Computed values

When Zn2SeS [P-4m2] is calculated with LDA (remark: doubtful: it includes the strain energy of another functional's geometry), the formation energy referenced to the F-43m phases of ZnS and ZnSe is 9.560 meV/atom.
When C3 Pb1 Si3 Sn1 [Pm, #6] (+2% biaxial strain in the (001) plane) is calculated with r²SCAN+rVV10, the volume is 16.2 Å3/atom.
We ran rVV10+SOC on Mn1 Ni1 Se2 [P-4m2, #115] (remark: doubtful) and found that its calculated electronic band gap is 0.00 eV.
When Al3 Mo4 Ti1 [I4/mmm, #139] is calculated with HSE06, the E_form is -0.12 eV/atom.
When As1 Ir2 Sb1 Se2 [P21, #4] is calculated with PBEsol, the longitudinal wave speed c_L in a polycrystal is 5.093 km s⁻¹, the S-wave velocity of the polycrystalline material is 2.923 km s⁻¹ and the Debye temperature from elastic constants is 364.7 K.
When Cu2 Ga2 Se3 Te1 [C2, #5] (+2.4% shear strain between [100] and [010]) is calculated with LDA (remark: doubtful: the gap is so narrow that the bands may be crossed or inverted), the calculated electronic band gap is 0.04 eV.
When N7 Sc6 Y1 [I4/mmm, #139] is calculated with HSE06, the calculated direct band gap is 0.942 eV.
We ran HSE06 on Ag3 Pt1 [Pm-3m, #221] (at 4 GPa) and found that its average v_F is 10.44 10⁵ m/s.